Simulation summary

With rev-vdW-DF2, we obtain for conversion of surface-bound cyclo[C(C(CH2)2)CH(O)CHC(CH2)CHCH] to cyclo[C(C(CH2)2)CH(O)CHC(CH)CHCH] by O adatoms, with OH* as co-product, on Ru(0001) a dTS(C-H), breaking bond of 1.54 Å, a length of the forming H-O bond in the transition state of 1.16 Å, an imaginary frequency of the transition state (magnitude, rigid slab) of 1236 cm^-1, a q_ads(TS), net Bader charge of -1.87 e and a ZPE(TS) − ZPE(reactant state) of -0.19 eV.